Calculated properties

Se4 Ti1 Zr1 (P2/m), substitutional gadolinium on the zirconium site, 1-in-4 replacement by rVV10 => lattice parameter a 6.034 Å, unit-cell parameter b 3.752 Å, lattice parameter c 6.527 Å, mean dopant–neighbour distance over the 6 closest atoms 2.843 Å, ΔV_atom/V_atom 1.595 %
N2 Sc1 Y1 (Pmmm), neutral yttrium vacancy (site 1 of 2), relative to the pure elements, supercell of 24 atoms by WC (remark: doubtful: it includes the strain energy of another functional's geometry) => ΔE_f 9.1 eV
PbHfO3 (lead hafnate) (R-3c) by ωB97X (remark: doubtful: the step to a band edge, which was taken from another method's bands, may not hold here) => lowest photon energy hν with α ≥ 10 μm⁻¹ 8.687 eV, reflectance (589 nm) 10.50 %, n at 589 nm 1.959, n at 193 nm 2.177
Ag2 Au1 Pt1 (Pmm2) by HSE06 => D(E) averaged from about 0.2 eV below to about 0.2 eV above E_F 0.272 states/eV per atom, mean Fermi velocity ⟨v_F⟩ 10.24 10⁵ m/s
As5 Ga5 In2 P2 (Cm), neutral gallium vacancy (site 5 of 5), relative to the pure elements, supercell of 42 atoms by PET-MAD-S 1.6 (machine-learned potential) => ΔE_f 3.5 eV
Co1 Rh1 Ta1 Zn1(110) surface (F-43m), t_film = 4.2 Å by LDA (remark: doubtful: it includes the strain energy of another functional's geometry) => surface energy σ 2.5 J m-2
MnS2 (P63mc), sheet, 4 layers by r2SCAN+rVV10 => magnetization M 1.0 μB/atom
HfZrMoRh (P4mm), neutral Mo vacancy, 32-atom cell, from the pure elements by PBEsol => ΔE_f 1.9 eV
wolframite-type ScTaO4 (P2/c), (110) surface, 7.3 Å film by HSE03 => computed minimum direct band gap 4.853 eV
Ge2 Mg1 Sb7 Te14 (Pm), closely spaced impurity pair by LDA (remark: doubtful: it includes the strain energy of another functional's geometry) => pairwise interaction energy ΔE_int (positive = repulsive) 0.254 eV
Eu1 Ge1 Pt1 (P213), substitutional lanthanum on the europium site, 1-in-8 replacement by PBEsol => lattice parameter a 6.468 Å, mean dopant–neighbour distance over the 20 closest atoms 3.627 Å, ΔV_atom/V_atom 0.104 %
Be1 Li1 N1(001) surface (P21/c), t_film = 4.7 Å by PBEsol+D3(BJ) (remark: doubtful: it includes the strain energy of another functional's geometry) => surface energy σ 3.1 J m-2